Calculated properties

Crystal & Symmetry & Case & Functional & Remark & Result & expt. \\
\hline
double perovskite Sr2AlTaO6 & - & +3% (110) biaxial strain & BLYP & - & ε∞ (isotropic average) 4.228; mean long-wavelength refractive index 2.056 & - \\
CsTe & Pbam, orthorhombic & - & GGA-PBEsol & doubtful & ε∞ (isotropic average) 6.047; mean long-wavelength refractive index 2.459 & - \\
CuBSSe & Cc & - & GGA-PBEsol & doubtful & ε∞ (isotropic average) 9.293; mean long-wavelength refractive index 3.049 & - \\
CsRbAuP & P2_1/m, monoclinic & - & AK13 & - & ε∞ (isotropic average) 4.904; mean long-wavelength refractive index 2.214 & - \\
Cd3Zn2Te5 & Imm2, orthorhombic & - & GGA-PBEsol & doubtful & ε∞ (isotropic average) 9.116; average lattice thermal conductivity at 300 K 4.401 W/m-K; average κL at 300 K (isotopically pure) 4.462 W/m-K; mean long-wavelength refractive index 3.019 & - \\
AgGaGeSe4 & I-4, tetragonal & - & GGA-PBEsol & doubtful & ε∞ (isotropic average) 9.717; mean long-wavelength refractive index 3.117 & - \\
BaBiSbO6 & P312, trigonal & - & AM05 & - & ε∞ (isotropic average) 3.841; mean long-wavelength refractive index 1.960; Δn (ne − no) -0.247 & - \\
antifluorite Mg2C & - & ε_biax = +2.25% in the (110) plane, all other strains zero & AK13 & - & ε∞ (isotropic average) 8.279; mean long-wavelength refractive index 2.877 & - \\
15R-ZnS & R3m & - & r2SCAN+D3(BJ) & - & ε∞ (isotropic average) 5.391; mean long-wavelength refractive index 2.322; Δn (ne − no) 0.019 & ZnS (F-43m): refractive index = 2.26 (infrared ATR crystal); ZnS (phase not stated): electronic permittivity = 5.07 (300 K); ZnS (wurtzite, P63mc): size of the birefringence = 0.004 (single crystal, at 1400 nm) \\
NaBeAs & P4/nmm, tetragonal & - & r2SCAN+D3(BJ)-ATM & - & ε∞ (isotropic average) 7.277; mean long-wavelength refractive index 2.698 & - \\
Ba3Cd3SbAs2H3 & R3 & - & GGA-PBEsol & doubtful & ε∞ (isotropic average) 11.71; mean long-wavelength refractive index 3.422 & - \\
K2H2I3Br & P3m1, trigonal & - & GGA-PBEsol & - & ε∞ (isotropic average) 2.717; mean long-wavelength refractive index 1.648; Δn (ne − no) 0.356 & - \\
Hf2SnGeO8 & C222, orthorhombic & - & r²SCAN & - & ε∞ (isotropic average) 3.875; mean long-wavelength refractive index 1.968 & - \\
LiNbO3-type MgTiO3 & R3c & +1% uniaxial strain along [11-20] & r2SCAN+D3(BJ)-ATM & - & ε∞ (isotropic average) 4.695; mean long-wavelength refractive index 2.167 & unstrained MgTiO3 (geikielite (hexagonal), R-3): refractive index = 2.19 (mean index) \\
Cd2SnSe2S2 & Fmm2 & - & r²SCAN & - & ε∞ (isotropic average) 5.750; mean long-wavelength refractive index 2.398 & - \\
Ca2In4SO7 & R3m, rhombohedral & - & r²SCAN & - & ε∞ (isotropic average) 4.115; mean long-wavelength refractive index 2.029 & - \\
SiC2N4 & Pn-3m & at 3 GPa & LDA & - & ε∞ (isotropic average) 2.623; mean long-wavelength refractive index 1.619; Δn (ne − no) 0.000 & - \\
CaZrGeO5 & P-1, triclinic & - & GGA-PBEsol & - & ε∞ (isotropic average) 3.968; mean long-wavelength refractive index 1.992 & - \\
AlGa3P4 & Amm2, orthorhombic & - & r²SCAN & - & ε∞ (isotropic average) 8.442; mean long-wavelength refractive index 2.905 & - \\
AuAsO2 & P2_1/m, monoclinic & - & r²SCAN & - & ε∞ (isotropic average) 6.249; mean long-wavelength refractive index 2.500 & - \\
CsTlIn2I4 & P2/m, monoclinic & uniaxial [010] strain of +1% & GGA-PBEsol & - & ε∞ (isotropic average) 5.597; mean long-wavelength refractive index 2.366 & - \\
Al4NP2As & Pmm2, orthorhombic & - & r²SCAN & doubtful & ε∞ (isotropic average) 7.675; mean long-wavelength refractive index 2.770 & - \\
chalcopyrite ZnSiN2 & - & P = 15 GPa & PBEsol+U & - & ε∞ (isotropic average) 4.922; mean long-wavelength refractive index 2.219; Δn (ne − no) -0.016 & ZnSiN2 (Pna21): refractive index = 2.179 (film, at 676.4 nm, in the basal plane, TE min guided mode, assumed to be n_x) \\
Mg2InSbN4 & Pmn21 & - & GGA-PBEsol & doubtful & ε∞ (isotropic average) 6.165; mean long-wavelength refractive index 2.483 & - \\